4H-SiC:Mg (P63mc, 1.56% of Si sites, [Mg] = 7.6×10²⁰ cm⁻³), periodic array of neutral dopants, site beside 4 C (quasi-cubic), at the undoped r2SCAN lattice, site symmetry 3m, no spin-orbit coupling; TASK on r2SCAN geometries (remark: not checked against measurements; another form is close in energy, and other methods may prefer it; the valence band edge is ill-defined); theoretical mean energy of the minority-spin in-gap impurity band above the valence band maximum 0.26 eV; theoretical bottom of the in-gap minority-spin impurity band, measured from the valence band maximum -0.04 eV; theoretical E_top − E_VBM of the minority-spin in-gap impurity band 0.49 eV; occupancy of the minority-spin in-gap impurity band 33 %; Mg site-projected character of the minority-spin impurity band (IB) within the bandgap 4 %; weight on the first coordination shell of Mg of the minority-spin impurity band (IB) within the bandgap 42 %
4H-SiC, boron on the carbon site paired with chlorine on the carbon site, in its lowest form at each charge; HSE06 (remark: not checked against measurements); Fermi level above E_V at which the stable charge state changes between +2 and +1, for a hydrostatic volume change of -1.5% 2.135 eV; Fermi level above E_V at which the stable charge state changes between +2 and +1, for a hydrostatic volume change of +1.5% 2.097 eV; CTL (+2/+1) referenced to the valence band edge, -2% in-plane biaxial strain on (001) 2.028 eV; CTL (+2/+1) referenced to the valence band edge, +2% in-plane biaxial strain on (001) 2.016 eV; defect level E(+2/+1) − E_v in the most stable orientation, uniaxially stressed along [100] to -1% strain 2.047 eV; defect level E(+2/+1) − E_v in the most stable orientation, uniaxially stressed along [100] to +1% strain 2.078 eV